[r2SCAN+U shifted to the HSE06 gap] monoclinic NaO5TiU [C2/c]: principal refractive index at 589 nm (17° from a) = 1.91, refractive index for 589 nm light polarised parallel to the b-axis = 1.94, refractive index at 589 nm at 10° to the c axis = 1.96
[r2SCAN+U shifted to the HSE06 gap] orthorhombic F4FeZn [Cmmm]: refractive index n along [100] at λ = 589 nm = 1.55, refractive index for 589 nm light polarised parallel to the b-axis = 1.54, refractive index nc at 589 nm = 1.56
[r2SCAN+rVV10 shifted to the HSE06 gap] monoclinic Ga2GeSe6 [C2/c]: refractive index nc at 589 nm = 2.56, refractive index for 589 nm light polarised parallel to the b-axis = 2.74, index of refraction for 589 nm light polarized perpendicular to the bc-plane = 2.92
[r2SCAN shifted to the HSE06 gap] triclinic MnO6ScTl2 [P1]: refractive index at 589 nm in a direction 67° from the b axis = 2.28, refractive index at 589 nm at 21° to the c axis = 2.44, principal refractive index at 589 nm (20° from a) = 2.58
[r2SCAN+rVV10 shifted to the HSE06 gap] Ba2MnS3 [Pnma]: refractive index n along [100] at λ = 589 nm = 2.32, refractive index for 589 nm light polarised parallel to the b-axis = 2.38, refractive index nc at 589 nm = 2.33
[r2SCAN shifted to the HSE06 gap] BiGa2OF7 [Imm2]: refractive index n along [100] at λ = 589 nm = 1.61, refractive index for 589 nm light polarised parallel to the b-axis = 1.62, refractive index nc at 589 nm = 1.64
[r2SCAN+rVV10 shifted to the HSE06 gap] triclinic C16H14O2S [P-1]: refractive index for 589 nm light polarised parallel to the b-axis = 1.60, principal refractive index at 589 nm (35° from a) = 2.00, refractive index at 589 nm at 28° to the c axis = 3.11
[r2SCAN+rVV10 shifted to the HSE06 gap] triclinic C12H9Cl2N3O4 [P-1]: refractive index at 589 nm at 25° to the c axis = 1.50, refractive index at 589 nm in a direction 24° from the b axis = 2.00, principal refractive index at 589 nm (51° from a) = 2.03
[r2SCAN+rVV10 shifted to the HSE06 gap] orthorhombic Rb3Te4Tl [Immm]: refractive index n along [100] at λ = 589 nm = 1.96, refractive index for 589 nm light polarised parallel to the b-axis = 5.69, refractive index nc at 589 nm = 2.28
[r2SCAN+rVV10 shifted to the HSE06 gap] rhombohedral Br6In2MgSn [R3]: ordinary refractive index at 589 nm = 2.35, refractive index nc at 589 nm = 2.28
[r2SCAN shifted to the HSE06 gap] monoclinic O6PuRbU [C2/m]: refractive index at 589 nm at 21° to the c axis = 2.07, principal refractive index at 589 nm (14° from a) = 2.14, refractive index for 589 nm light polarised parallel to the b-axis = 2.30
[r2SCAN shifted to the HSE06 gap] SrNb2V2O11 [Cm]: 589 nm index of refraction with vibration direction nearly normal to (001) = 2.17, refractive index for 589 nm light polarised parallel to the b-axis = 2.19, principal refractive index at 589 nm (6° from a) = 2.19